Calculated properties

[LAK on r2SCAN geometries] amorphous 3:2:1 indium-gallium-zinc oxide, O atom (bonded to 1 In, 2 Ga and 1 Zn; 3.51 Å from the defect) at interstitial H (charge -1; as H on metal; nearest metals In at 1.8 Å, Ga at 2.5 Å, Zn at 2.7 Å, In at 3.0 Å and Ga at 3.1 Å) (remark: such values missed their lab check; a learned potential made the glass; usually not the lowest form at this charge): ¹⁷O quadrupolar coupling constant C_Q = -2.57 MHz
[r2SCAN+rVV10] one lead atom adsorbed on a graphene sheet: closest C separation at the diffusion saddle point (lowest-barrier hop) = 2.94 Å, transition-state height above the clean surface's topmost atom, for the lowest-barrier hop = 2.90 Å, Bader charge in the transition state (TS) of the easiest hop = 0.14 e, abs(μ_spin) on the adatom (Hirshfeld, easiest-hop saddle) = 1.61 μB
[optB88-vdW//rev-vdW-DF2] reaction WOF4* → WOF3* + F* on Si-terminated tetragonal WSi2(112) precovered with 3.2 N(CH3)2 per nm², supercell area of 1.24 nm² (remark: the same calculation in rev-vdW-DF2 missed its lab check on clean surfaces' barriers; DFT didn't follow the whole path): activation barrier relative to the adsorbed reactant = 0.48 eV
[RPBE//rev-vdW-DF2] formation of SiH3SiHSiH3* and H* from Si3H8* on the Co/Si-terminated CoSi(100) slab with PF3 preadsorbed at a surface density of 4.3 nm⁻², supercell area of 1.17 nm² (remark: not checked against measurements; an adsorbate has partly split): reaction energy relative to isolated adsorbed species, without coadsorbate interactions = 1.11 eV
[DFT (r2SCAN)] amorphous oxide of Ga and Zn in the atomic ratio 1:1, O atom (bonded to 1 Ga and 3 Zn; 3.42 Å from the defect) at an O vacancy (charge +2; the missing O was bonded to 2 Ga and 1 Zn; nearest metals Ga at 1.7 Å, Ga at 2.0 Å, Zn at 2.3 Å, Ga at 2.6 Å and Ga at 2.7 Å) (remark: such values missed their lab check; a learned potential made the glass): ¹⁷O quadrupolar coupling constant C_Q = -3.22 MHz, EFG asymmetry parameter η = 0.77
[binary-encounter-Bethe (BEB) theory on G0W0 levels//ωB97X-D3(BJ)] gaseous SbI, name: antimony monoiodide (remark: not checked against measurements): σ_ion (total, electron impact, 70 eV) = 10.6 Å², σ_ion (total, electron impact, 100 eV) = 9.49 Å², σ_ion (total, electron impact, 200 eV) = 6.66 Å², σ_ion (total, electron impact, 500 eV) = 3.56 Å², σ_ion (total, electron impact, 1000 eV) = 2.08 Å²
[r2SCAN on HSE06 geometries] monoclinic HfO2 (P21/c), W on Hf's site next to a vacancy of Hf, charge -3, spin 1/2, about C1 symmetry, nucleus: O with 1 W at 1.85 Å and 1 Hf at 2.01 Å, 1.85 Å from the atom with the most spin: net spin within the atom's Voronoi cell = 0.082 electrons
[r2SCAN+rVV10] HfO2 + 6.25 at.% Nd (cation basis), orthorhombic Pbca, antipolar, with 1.56% of O sites empty to balance the dopant charge, 0% biaxial strain relative to the polar phase's (001) plane, lowest-energy orientation for this phase, one Hf30Nd2O63 SQS cell: V/N_cation = 33.65 Å³, σ_∥ (mean in-plane stress, tensile positive) = 0.9 GPa